Q: What does PBEsol on r²SCAN+rVV10 geometries give for a free-standing rutile (P42/mnm) TiO2(101) slab with 6 cation layers (2×1 cell, with 5 H2O taken up on each face per 50 Å² cell) (remark: not checked against measurements; these methods wrongly put other TiO2 phases below rutile)?
A: The ΔE vs. bulk rutile (P42/mnm) + free H2O at 0 K is -165.3 meV per cation.